First-principles data

r2SCAN meta-GGA gives Sr2AgO3 (Immm) a wavelength (dip in reflectance) of 510 nm and a reflectance (dip in reflectance) of 13 %. r2SCAN meta-GGA predicts that Mg4CuAg2 (R-3m) has a wavelength (dip in reflectance) of 550 nm and a reflectance (dip in reflectance) of 63 %. r2SCAN meta-GGA predicts that WCoPt2 (I4/mmm) has a wavelength (dip in reflectance) of 660 nm and a reflectance (dip in reflectance) of 57 %. r2SCAN meta-GGA gives tetragonal TaPdAl2 (P4/mmm) a wavelength (dip in reflectance) of 480 nm and a reflectance (dip in reflectance) of 50 %.